Formula; Space group; Functional; Remark; Energy of mixing from TiNbTe and TiTaTe in the P4/nmm structure [meV/atom]
NbTa₃Ti₄Te₄; I4mm; MACE-MPA-0 (machine-learned potential); doubtful: it includes the strain energy of another functional's geometry; -1.881